1. trigonal calcium iron oxide Ca2FeO4 (P31m, No. 157): r2SCAN+U density 4.06 g/cm³, signed distance to the hull of all other phases (positive above) 35 meV atom⁻¹
2. tetragonal lithium ruthenium zinc phosphide Li2RuZnP2 (P4/nmm, No. 129): r2SCAN E_form -0.67 eV/atom
3. ZrMoI2Cl5 (Pc): r2SCAN+U volume per atom 35.7 Å³/atom
4. monoclinic niobium manganese hydride NbMnH7 (C2/c, No. 15): a test of r2SCAN's magnetic order (no splitting calculated) average altermagnetic splitting ⟨ΔE⟩ from HSE06 0.000 eV